Simulation summary

At the HSE06 level, rhombohedral Sr2BiI (11-20) (space group #166) (d_slab = 7.3 Å) shows a mean distance to the nearest neighbour of 3.299 Å, a distance between the film's outermost nuclei of 5.258 Å and a shortest distance between two atoms of 3.210 Å.